Simulation summary

[B2GP-PLYP-D3(BJ)//ωB97X-D3(BJ)] the gas-phase dissociative electron attachment e⁻ + Ni(dmamp)2 → Ni(dmamp)⁻ + dmamp, dmamp: 1-dimethylamino-2-methyl-2-propoxo (remark: not checked against measurements; the double hybrid and the other functionals disagree; a ground state's spin is unsure; an electronic state is unsure): thermochemical threshold energy at 0 K = 4.92 eV
[r2SCAN-D4//ωB97X-D3(BJ)] the gas-phase dissociative ionization e⁻ + SiH2(OSiMe3) → SiH(OSiMe3) + H⁺ + 2 e⁻ (remark: not checked against measurements): thermochemical threshold energy at 0 K = 16.29 eV
[r2SCAN-D4//ωB97X-D3(BJ)] the gas-phase dissociative electron attachment e⁻ + GeCl3(OiPr) → GeCl3⁻ + OiPr (remark: not checked against measurements): thermochemical threshold energy at 0 K = -0.26 eV
[B2GP-PLYP-D3(BJ)//ωB97X-D3(BJ)] gas-phase negative ion formation via e⁻ + COCl2 → CCl2⁻ + O (remark: not checked against measurements): thermochemical threshold energy at 0 K = 5.56 eV
[r2SCAN-D4//ωB97X-D3(BJ)] gas-phase EI fragmentation pathway Mo(NH2)3 + e⁻ → [Mo(NH2)2]⁺ + NH2 + 2e⁻ (remark: not checked against measurements): thermochemical threshold energy at 0 K = 10.24 eV
[PBE0-D3(BJ)//ωB97X-D3(BJ)] electron-attachment-induced dissociation of CF2ClCF2Cl gas into the CF2Cl⁻ anion and neutral CF2Cl, parent molecule: 1,2-dichlorotetrafluoroethane (remark: not checked against measurements): thermochemical threshold energy at 0 K = 1.72 eV
[PBE0-D3(BJ)//ωB97X-D3(BJ)] gas-phase ion-pair formation e⁻ + NiCl2(NHMe2) → NiCl(NHMe2)⁺ + Cl⁻ + e⁻ (remark: not checked against measurements): thermochemical threshold energy at 0 K = 7.39 eV
[ωB97M-V//ωB97X-D3(BJ)] gas-phase negative ion formation via e⁻ + CoCl2(C2H4) → CoCl(C2H4)⁻ + Cl (remark: not checked against measurements; spin-contaminated): thermochemical threshold energy at 0 K = 2.18 eV
[B2GP-PLYP-D3(BJ)//ωB97X-D3(BJ)] the gas-phase ion-pair formation e⁻ + GaMe2(NEt2) → GaMe(NEt2)⁺ + CH3⁻ + e⁻ (remark: not checked against measurements): thermochemical threshold energy at 0 K = 8.91 eV
[CCSD(T)//ωB97X-D3(BJ)] gas-phase dissociative electron attachment e⁻ + GaH2Ph → GaH2 + Ph⁻ (remark: not checked against measurements): thermochemical threshold energy at 0 K = 2.67 eV
[CCSD(T)//ωB97X-D3(BJ)] the gas-phase dissociative ionization e⁻ + AlH3(C2H4) → AlH2(C2H4)⁺ + H + 2 e⁻ (remark: not checked against measurements): thermochemical threshold energy at 0 K = 9.68 eV
[CCSD(T)//ωB97X-D3(BJ)] the gas-phase dissociative ionization e⁻ + WOBr3 → WOBr2⁺ + Br + 2 e⁻ (remark: not checked against measurements; some of this molecule's thresholds have a large triples correction): thermochemical threshold energy at 0 K = 11.60 eV
[ωB97M-V//ωB97X-D3(BJ)] ion-pair production in the gas phase (e + W(CO)3(NH3) → NH3⁺ + W(CO)3⁻ + e) (remark: not checked against measurements): thermochemical threshold energy at 0 K = 10.04 eV
[ωB97M-V//ωB97X-D3(BJ)] gas-phase dissociative electron attachment e⁻ + Ru(Me-amd)2 → Ru(Me-amd) + Me-amd⁻, Me-amd: N,N'-dimethylacetamidinato (remark: not checked against measurements; a ground state's spin is unsure): thermochemical threshold energy at 0 K = 2.74 eV
[B2GP-PLYP-D3(BJ)//ωB97X-D3(BJ)] gas-phase EI fragmentation pathway InH(NH2)2 + e⁻ → [InH(NH2)]⁺ + NH2 + 2e⁻ (remark: not checked against measurements; a structure keeps a stray imaginary mode): thermochemical threshold energy at 0 K = 9.75 eV
[r2SCAN-D4//ωB97X-D3(BJ)] gas-phase dissociative electron attachment e⁻ + SiEt3Cl → SiEt3⁻ + Cl (remark: not checked against measurements): thermochemical threshold energy at 0 K = 4.13 eV
[r2SCAN-D4//ωB97X-D3(BJ)] the gas-phase dissociative electron attachment e⁻ + TiF3(OH) → TiF2(OH) + F⁻ (remark: not checked against measurements): thermochemical threshold energy at 0 K = 2.74 eV
[ωB97M-V//ωB97X-D3(BJ)] SF4⁺ formation from gas-phase SF5 (e⁻ + SF5 → SF4⁺ + F + 2e⁻) (remark: not checked against measurements): thermochemical threshold energy at 0 K = 13.33 eV
[ωB97M-V//ωB97X-D3(BJ)] dissociative electron ionisation of an isolated CHF2CHF molecule giving neutral CHF2CF, H⁺ and 2 outgoing electrons, parent molecule: 1,2,2-trifluoroethyl radical (remark: not checked against measurements): thermochemical threshold energy at 0 K = 17.45 eV
[ωB97M-V//ωB97X-D3(BJ)] H⁻ formation from gaseous YH2(NH2) by electron-induced ion-pair dissociation, leaving YH(NH2)⁺ (remark: not checked against measurements): thermochemical threshold energy at 0 K = 8.09 eV
[CCSD(T)//ωB97X-D3(BJ)] the gas-phase dissociative ionization e⁻ + Ga(O)H → GaO⁺ + H + 2 e⁻ (remark: not checked against measurements): thermochemical threshold energy at 0 K = 13.12 eV
[PBE0-D3(BJ)//ωB97X-D3(BJ)] electron attachment to an isolated Se(NH2)2 molecule with dissociation into neutral Se(NH2) and the NH2⁻ anion (remark: not checked against measurements): thermochemical threshold energy at 0 K = 1.72 eV
[PBE0-D3(BJ)//ωB97X-D3(BJ)] gas-phase dissociative electron attachment e⁻ + InH2(OMe) → InH2⁻ + OCH3 (remark: not checked against measurements): thermochemical threshold energy at 0 K = 1.80 eV
[ωB97M-V//ωB97X-D3(BJ)] gas-phase dissociative ionization e⁻ + HfF3(NMe2) → HfF3⁺ + NMe2 + 2 e⁻ (remark: not checked against measurements): thermochemical threshold energy at 0 K = 12.12 eV